Computed values

H-covered Ge(111) with one adatom bound to each topmost Ge, etch step (*Ge)3Ge(OH) + H2O(g) + H2O(g) → (*Ge)2Ge(OH)2 + *GeH + H2O(g) (H2O breaking the Ge-Ge back bond, with a second H2O as the proton's relay), supercell cross-section 1.25 nm² | HSE06-D3(BJ)//r²SCAN+rVV10 (remark: its k-points omit Γ, so the gap may be too wide) | E_LUMO of the reacted slab (E_vac = 0, any gas product removed): -3.16 eV
OH-terminated α-cristobalite SiO2(101) with 4.9 OH nm⁻² as single silanols, reaction O-Ta(NtBu)(NEtMe)2* + H2O → O-Ta(NtBu)(NEtMe)(OH)* + HNEtMe (co-reactant's ligand exchange; following O-H* + Ta(NtBu)(NEtMe)3 → O-Ta(NtBu)(NEtMe)2* + HNEtMe; the grafted Ta is bonded to one O of the surface), slab area 1.63 nm² per cell | HSE06-D3(BJ)//r²SCAN+rVV10 (remark: the reference surface relaxed to a lower form) | post-reaction slab LUMO (vs. vacuum, any volatile product removed): -1.35 eV
Si(100)-(2×1):NH2,H (1 NH2 + 1 H per dimer, all NH2 on one side of the row), reaction N-H* + ZrCp(NMe2)3 → N-Zr(C5H5)(NMe2)2* + HNMe2 (first ligand exchange), slab area 1.18 nm² per cell | HSE06-D3(BJ)//r²SCAN+rVV10 (remark: its k-points omit Γ, so the gap may be too wide) | post-reaction slab LUMO (vs. vacuum, any volatile product removed): -2.44 eV